{"formula": "InCr2S4", "sg": "#227", "xc": "r²SCAN", "plasma frequency [eV]": 2.26, "rms Fermi velocity [×10⁵ m/s]": 3.62, "resistivity times mean free path [×10⁻¹⁶ Ω m²]": 36.8, "spin polarisation of current [%]": 37}
{"formula": "MgP2", "sg": "#64", "xc": "r²SCAN", "mean electron mass [electron masses]": 0.22}
{"formula": "Ti2Co2Ir2ZnIn", "sg": "#115", "xc": "r²SCAN", "mean Bader charge (Ti) [e]": 1.50, "mean Bader charge (Co) [e]": -0.22, "mean Bader charge (Ir) [e]": -1.64, "mean Bader charge (Zn) [e]": 0.30, "mean Bader charge (In) [e]": 0.43}
{"formula": "Rb2PoS3", "sg": "#14", "xc": "r²SCAN+rVV10", "volume [Å³ per atom]": 34.2}
{"formula": "SrAl2H8", "sg": "#12", "xc": "r²SCAN", "mean Bader basin volume (Sr) [Å³]": 19.1, "mean Bader basin volume (Al) [Å³]": 5.8, "mean Bader basin volume (H) [Å³]": 12.5}
{"formula": "Sr3Rh4Zn4", "sg": "#217", "xc": "r²SCAN", "mean Bader charge (Sr) [e]": 1.35, "mean Bader charge (Rh) [e]": -0.85, "mean Bader charge (Zn) [e]": -0.16}
{"formula": "La8Rh5Pd", "sg": "#82", "xc": "r²SCAN", "volume [Å³ per atom]": 26.3}
{"formula": "Ag2NiVSe4", "sg": "#111", "xc": "r²SCAN+rVV10", "electrons per atom (filled shells, Ag 4d)": 9.7, "band centre from the valence band top (filled shells, Ag 4d) [eV]": -4.51, "electrons per atom (filled shells, Ni 3d)": 8.7, "band centre from the valence band top (filled shells, Ni 3d) [eV]": -2.32, "electrons per atom (filled shells, V 3d)": 3.9, "band centre from the valence band top (filled shells, V 3d) [eV]": -2.63}
{"formula": "PaZrMoO6", "sg": "#163", "xc": "r²SCAN+U", "energy above hull [meV/atom]": 173, "density [g/cm³]": 7.18, "formation energy with spin-orbit coupling [eV/atom]": -3.192}
{"formula": "Ho4Ir7Ge6", "sg": "#229", "xc": "r²SCAN", "plasma frequency [eV]": 2.55, "rms Fermi velocity [×10⁵ m/s]": 3.78, "resistivity times mean free path [×10⁻¹⁶ Ω m²]": 30.7}
{"formula": "Rb2BeSiTe4", "sg": "#70", "xc": "r²SCAN+rVV10", "mean Bader charge (Rb) [e]": 0.82, "mean Bader charge (Be) [e]": 1.54, "mean Bader charge (Si) [e]": 1.04, "mean Bader charge (Te) [e]": -1.06}
{"formula": "Pd6SbTe2", "sg": "#107", "xc": "r²SCAN", "field gradient Vzz (Sb) [×10²¹ V/m²]": -0.12, "field gradient's asymmetry (Sb)": 0.00, "quadrupole coupling size (Sb) [MHz]": 1.59, "highest NQR line (Sb) [MHz]": 0.477}
{"formula": "Ti2NiGa3", "sg": "#25", "xc": "r²SCAN", "volume [Å³ per atom]": 14.6}
{"formula": "CoMnAlO4", "sg": "#91", "xc": "r²SCAN+U", "nearest neighbours (Al–O) [Å]": 1.87, "nearest neighbours (Mn–O) [Å]": 1.94, "nearest neighbours (Co–O) [Å]": 1.96}
{"formula": "Cs3Sr4F12", "sg": "#204", "xc": "r²SCAN", "volume [Å³ per atom]": 22.9}
{"formula": "Fe2AlGe", "sg": "#123", "xc": "r²SCAN", "net moment [μB per atom]": 0.00}